crystal & case & theory & remark & electron–phonon coupling strength (Huang–Rhys factor) in charge state -1, from the geometry of charge state -2 & 1D effective phonon energy ħΩ, charge -1, -1/-2 CCD [meV] & electron–phonon coupling strength (Huang–Rhys factor) in charge state -2, from the geometry of charge state -1 & 1D effective phonon energy ħΩ, charge -2, -1/-2 CCD [meV] & PL band width W(0 K) for electron capture by the -1 state [eV] \\
\hline
alpha-quartz SiO₂ & missing silicon atom adjacent to tin incorporated on the silicon sublattice (v_Si–Sn_Si), total magnetic moment 1 μB for q = -1 and 0 μB for q = -2, metastable configuration at q = -2 & DD-r2SCAN & the same atoms are lower as another defect; it has rearranged away from the named sites; one vibration describes it poorly; such values missed their lab check & 100 & 17 & 74 & 20 & 0.53 \\